Calculated properties

r2SCAN predicts that Pd4AgSe (space group P21/m) has a formation enthalpy of -0.12 eV/atom.
r2SCAN predicts that La2NiGa3 (space group Fmmm) has a L* (CIELAB colour) of 73, a color coordinate a* of -1, a CIELAB b* (+ yellow, − blue) of -3 and a metric chroma C*<sub>ab</sub> of 3.
r2SCAN+rVV10 gives Ca4Rh (space group Cmce) a plasma frequency ω<sub>p</sub> of 3.15 eV, an rms band velocity at the Fermi level of 4.70 ×10⁵ m/s, a λ × ρ<sub>0</sub> of 24.2 ×10⁻¹⁶ Ω m², an ω<sub>p</sub>,min of 3.03 eV, a largest principal plasma frequency of 3.24 eV and a product of bulk resistivity and mean free path (ρ<sub>0λ</sub>) along the optimal axis of 23.2 ×10⁻¹⁶ Ω m².
r2SCAN predicts that EuZrSi3O9 (space group P-6c2) has a volume per atom of 13.7 Å³ per atom.
r2SCAN+rVV10 predicts that C4H2N2O4 (space group P212121) has an electron occupation of the 2p subshell per carbon atom of 1.9, an occupied C 2p band center relative to the valence band maximum of -6.70 eV, an electron occupation of the 1s subshell per hydrogen atom of 0.5, an occupied H 1s band center relative to the valence band maximum of -7.87 eV, an electron occupation of the 2p subshell per oxygen atom of 4.6 and an occupied O 2p band center relative to the valence band maximum of -3.49 eV.
r2SCAN+U gives BaAg<sub>2</sub>MnV<sub>2</sub>O<sub>8</sub> (space group P-3, no. 147) a J<sub>s</sub> of 0.30 T.
r2SCAN shifted to the HSE06 gap gives CsLiOs<sub>2</sub>O<sub>8</sub> (space group C2/m, no. 12) an index of refraction at 35° to the a-axis for a wavelength of 589 nm of 1.88, a n (λ = 589 nm, E at 37° to b) of 1.98 and a principal refractive index at 589 nm (axis inclined 48° to c) of 2.05.
r2SCAN gives Mg<sub>4</sub>HfIn<sub>7</sub> (space group P-3m1, no. 164) an interband part of Im ε(ω) at a photon energy of 0.5 eV of 77, an interband part of Im ε(ω) at a photon energy of 0.75 eV of 107, an interband part of Im ε(ω) at a photon energy of 1 eV of 90, an interband part of Im ε(ω) at a photon energy of 1.25 eV of 71, an interband part of Im ε(ω) at a photon energy of 1.5 eV of 46 and an interband part of Im ε(ω) at a photon energy of 2 eV of 30.